DFT results

Within PBE, a (10-10)-oriented trigonal TaMoN2 surface (space group P-3m1) (t_film = 5.0 Å) (remark: doubtful) is found to have a D(E) averaged from about 0.2 eV below to about 0.2 eV above E_F of 0.380 states/eV per atom. The (11-20) surface of Cd2ZnTe3 (space group P3m1) (9.2 Å film) was studied in HSE06@PBE, where its valence band maximum below the vacuum level equals 5.76 eV. Si on the As site in cubic silver thioarsenate (Ag3AsS4) (space group P-43m) (site fraction 1/4) was studied in LDA (remark: doubtful: it includes the strain energy of another functional's geometry), where its substitution energy equals -2.15 eV. Within PBE+D3(BJ), Cl on the Se site in trigonal vanadium diselenide (VSe2) (space group P-3m1) (1-in-16 doping, with +1.5% equibiaxial strain parallel to (0001)) is found to have a lattice constant a of 3.342 Å, a c lattice constant of 5.953 Å, a doped-site bond distance d_avg, averaged over the 3 nearest neighbours of 2.488 Å and a relative variation of the volume per atom of 0.641 %.